When the reaction [C4H11O2Si]* + Ru(tmm)(CO)3 → [C4H11O2Si]Ru(tmm)(CO)2* + CO (Ru(tmm)(CO)3 = tricarbonyl(trimethylenemethane)ruthenium) at a full inhibitor layer of butyltrihydroxysilane (bound by Si(nBu)(OH)3 + H* → SiC4H11O2* + H2O; 2.8 per nm²) on non-crystalline SiO2 with 4.1 surface OH groups per square nanometer (1.45 nm² cell) is calculated with rev-vdW-DF2//r2SCAN+rVV10 (remark: not checked against measurements; one patch of a glass that a learned potential made; the slab has a lower form), the reaction energy (from the separated reactants to the adsorbed products) is 0.83 eV.

We ran RPBE//r2SCAN+rVV10 on the reaction H* + H* → H2(g) (recombinative desorption) at neighbouring atoms of two dimers in one row (Si-H and Si-H) on otherwise clean Si(001)-2×1, with one Ge atom in the nearest like top site that isn't bonded to the site (2.36 nm² cell) (remark: not checked against measurements; a bare dimer is flat rather than buckled in some state) and found that its reaction energy (to the separated products) is 1.35 eV and its reaction energy (to the adsorbed products, before desorption) is 1.91 eV.

When the reaction Ru(EtCp)(NC4H4) → C11H12NRu* + H* (by C-H scission; Ru(EtCp)(NC4H4) = (ethylcyclopentadienyl)(pyrrolyl)ruthenium) at a full inhibitor layer of aniline (bound by aniline → C6H6N* + ½ H2; 1.9 per nm²) on clean Ru(0001) surface (1.57 nm² cell) is calculated with rev-vdW-DF2//r2SCAN+rVV10 (remark: not checked against measurements; a spectator ligand has slipped on or left its metal; no path to this product was searched; the inhibitors move aside, over an unknown barrier), the reaction energy (from the separated reactants to the adsorbed products) is -1.53 eV.

We ran optB88-vdW//rev-vdW-DF2 on Ta(NH3)Cl* dissociation into TaCl* + NH3* on the nitrogen-terminated (10-11) surface of ε-TaN (remark: this method puts whole depositions too far uphill) and found that its reaction energy (each species adsorbed separately) is -0.41 eV.